First-principles data

ordered Hf0.75Ti0.25N (R-3m, no. 166), +3% biaxial strain in the (0001) plane by DFT-PBEsol -> D(E) averaged from about 0.2 eV below to about 0.2 eV above EF 0.325 states/eV per atom, E(ε) − E(0) 28.02 meV/atom, mean in-plane stress σ∥ (positive = tensile) 13.79 GPa
CsCl-type VRu, +1% biaxial strain in the (001) plane by DFT (LDA) -> D(E) averaged from about 0.2 eV below to about 0.2 eV above EF 1.524 states/eV per atom, mean Fermi speed 3.160 10⁵ m/s, E(ε) − E(0) 2.545 meV/atom, mean in-plane stress σ∥ (positive = tensile) 3.127 GPa
FeCo9 (Amm2, no. 38) by DFT-PBE -> D(E) averaged from about 0.2 eV below to about 0.2 eV above EF 0.936 states/eV per atom, electron spin polarization in an energy window around EF -65.84 %, largest single-site spin moment (m_max) 2.503 μ_B
Ta3Mg (Pm-3n, no. 223) by DFT-r2SCAN -> D(E) averaged from about 0.2 eV below to about 0.2 eV above EF 1.191 states/eV per atom
rock-salt TiC (Fm-3m, no. 225) by LDA (VWN) -> D(E) averaged from about 0.2 eV below to about 0.2 eV above EF 0.155 states/eV per atom, mean Fermi speed 5.521 10⁵ m/s
CeSb (Fm-3m) by DFT-PBEsol (remark: doubtful) -> D(E) averaged from about 0.2 eV below to about 0.2 eV above EF 3.253 states/eV per atom, electron spin polarization in an energy window around EF 85.76 %
Ni3CuBi2 (P-6m2, no. 187) by DFT (LDA) -> D(E) averaged from about 0.2 eV below to about 0.2 eV above EF 0.625 states/eV per atom
FeCo2NiB2 (Fmm2), -1% biaxial strain in the (100) plane by DFT-PBEsol -> D(E) averaged from about 0.2 eV below to about 0.2 eV above EF 0.993 states/eV per atom, electron spin polarization in an energy window around EF -47.95 %, largest single-site spin moment (m_max) 1.803 μ_B, E(ε) − E(0) 2.418 meV/atom, mean in-plane stress σ∥ (positive = tensile) -4.556 GPa
fluorite-type ScH2 (Fm-3m, no. 225), +3% biaxial strain in the (001) plane by DFT-r2SCAN -> D(E) averaged from about 0.2 eV below to about 0.2 eV above EF 0.235 states/eV per atom, mean Fermi speed 5.721 10⁵ m/s, E(ε) − E(0) 9.479 meV/atom, mean in-plane stress σ∥ (positive = tensile) 5.501 GPa
TiMo2 (Fmmm, no. 69), +1.5% biaxial strain in the (010) plane by DFT-PBE -> D(E) averaged from about 0.2 eV below to about 0.2 eV above EF 1.069 states/eV per atom, mean Fermi speed 4.495 10⁵ m/s, E(ε) − E(0) 6.872 meV/atom, mean in-plane stress σ∥ (positive = tensile) 4.378 GPa
Ta3Al5 (Pmmm, no. 47), +2% biaxial strain in the (001) plane, other dimensions held by LAK -> D(E) averaged from about 0.2 eV below to about 0.2 eV above EF 0.462 states/eV per atom
AgAuTcCl6 (R3) by rVV10 -> D(E) averaged from about 0.2 eV below to about 0.2 eV above EF 1.038 states/eV per atom